Calculated properties

formula	system	theory	remark	built-in voltage (ΦBn,top − ΦBn,bottom)/q at D = 0 [V]
ferroelectric orthorhombic (Pca2_1) Hf0.5Zr0.5O2(001) sandwiched between short-circuited Si-terminated CoSi2(001) electrodes	8 cation planes thick, ordered alloy, fluorite-type CoSi2 strained to fit the film, abrupt single-domain model, polarization counted from cubic fluorite, with 1/2 N added for each outermost cation at its top interface	RPBE on r2SCAN+rVV10 geometries	not checked against measurements; the electrode is strained by up to 5.1%; such voltages were far off in lab checks, mostly with the wrong sign	-0.37
orthorhombic (Pca2_1) Hf0.5Zr0.5O2(001) ferroelectric capacitor with Ta-terminated TaN(111) electrodes at zero bias	8 cation planes thick, ordered alloy, rock-salt TaN strained to fit the film, abrupt single-domain model, polarization counted from cubic fluorite, with 1/2 N added for each outermost cation at its top interface	LDA on r2SCAN+rVV10 geometries	not checked against measurements; an electrode reconstructed; such voltages were far off in lab checks, mostly with the wrong sign	-0.40